First-principles data

Task: estimate the WC result for tetragonal PbTaNO2 (P4mm) (constrained to the CaTaNO2 lattice).
Answer: directionally averaged hole effective mass (harmonic mean) 0.291 m0